Calculated properties

PET-OMat-S (machine-learned potential) run on Ca2MgS3 [P-3m1] finished: E_f = -1.9 eV per atom